| Crystal | Case | Method | Remark | Result |
|---|---|---|---|---|
| α-cristobalite SiO2(101) with 4.9 single silanols per nm² | reaction O-Ti(OMe)3* + H2O → O-Ti(OH)(OMe)2* + MeOH (co-reactant's ligand exchange; following O-H* + Ti(OMe)4 → O-Ti(OMe)3* + MeOH; the grafted Ti is bonded to one O and one OH of the surface), 1.63 nm² cell | r2SCAN+rVV10 | - | vacuum-referenced highest occupied level of the reacted slab once any volatile product has desorbed -7.28 eV; slab ε_LUMO referenced to the vacuum level (after the step, any evolved gas removed) -2.22 eV; Δμz per cell (z outward, surface after the step minus surface before, any gaseous product removed) 0.04 e Å |
| (2×1) Ge(100) with one hydrogen atom chemisorbed on each atom of the surface dimers | etch step (*Ge)2(*GeH)GeH + HBr(g) → (*Ge)(*GeH)GeHBr + *GeH (HBr breaking the Ge-Ge back bond), lateral cell size: 1.28 nm² | r2SCAN+rVV10 | its k-points omit Γ, so the gap may be too wide | energy of the highest occupied state of the initial slab, referenced to vacuum -4.93 eV; slab LUMO energy vs. vacuum before the reaction step -3.54 eV; vacuum-referenced energy of the slab's highest occupied state after reaction and desorption of any volatile product -5.24 eV; position of the slab's lowest empty electronic level after the step and loss of any gaseous product (vacuum level set to zero) -3.82 eV |